With r2SCAN on HSE06 geometries, we obtain for an yttrium interstitial in diamond cubic silicon (Fd-3m, cubic) (charge +1, spin 1, about C3v symmetry, nucleus: Y with 10 Si at 2.56 to 2.87 Å, part of the defect and with the most spin) (remark: the ground state is unsure) a net spin on the atom (in its Voronoi cell) of 0.305 electrons.